Simulation summary

crystal; symmetry; case; method; DOS within ~0.4 eV of EF [states/eV per atom]
Zr3Pd3NiAs4; Pm; neutral Pd vacancy (next to 4 As), 33-atom cell; HSE; 0.161